DFT results

## orthorhombic ordered Cd0.5Zn0.5O (space group Pna21, orthorhombic)
r2SCAN meta-GGA results
elastic constant (C44): 27.7 GPa
elastic constant (C55): 25.0 GPa
elastic constant (C66): 27.4 GPa

## monoclinic Zn4SiS6 (space group Cc, monoclinic)
r2SCAN meta-GGA results
elastic constant (C11): 109 GPa
elastic constant (C12): 35.5 GPa
elastic constant (C13): 28.6 GPa
elastic constant (C22): 103 GPa
elastic constant (C23): 29.5 GPa
elastic constant (C33): 110 GPa